First-principles data

monoclinic Na2Y2O(BO3)2 [P21/c] by hybrid DFT (HSE06) -> calculated Eg 6.19 eV
Li5MnH8 [Cmmm] by DFT (r2SCAN) -> calculated Eg 0.85 eV
monoclinic YTiS3 [P21/c] by DFT (r2SCAN) -> calculated Eg 0.00 eV
hexagonal Ca5Ir19Si12 [P-62m] by DFT (r2SCAN) -> calculated Eg 0.00 eV
cubic Y2Bi2O7 [Fd-3m] by hybrid DFT (HSE06) -> calculated Eg 0.00 eV
triclinic C9H19O5P [P-1] by hybrid DFT (HSE06) -> calculated Eg 6.50 eV
triclinic NpAm(PO4)2 [P-1] by DFT (r2SCAN) -> calculated Eg 0.00 eV
orthorhombic CsCaP3O9 [Pnma] by DFT (r2SCAN) -> calculated Eg 6.11 eV
tetragonal CdBe4Te5 [I-4m2] by GW (G₀W₀@r2SCAN) -> calculated Eg 2.92 eV
orthorhombic PtAu2In6 [Immm] by DFT (r2SCAN) -> calculated Eg 0.00 eV
cubic BiRhSe [P213] by hybrid DFT (HSE06) -> calculated Eg 0.70 eV
RbNpI2Br6 [P-1] by hybrid DFT (HSE06) -> calculated Eg 1.15 eV